Simulation summary

formula & case & functional & remark & lattice thermal conductivity perpendicular to the c axis at 300 K [W/(m K)] & c-axis lattice thermal conductivity κ$_L$ at 300 K [W/(m K)] \\
\hline
4H-CSi & P atom occupying a Si lattice site, 4H phase, silicon k position, q = +1, 1×10²⁶ defects/m³, no scattering by free electrons or holes & PBEsol (partly with r2SCAN force constants) + T-matrix and Boltzmann transport & the same calculation in r2SCAN missed its lab check on dopants that give free carriers; the defect's scattering is probably a little low & 435 & 355 \\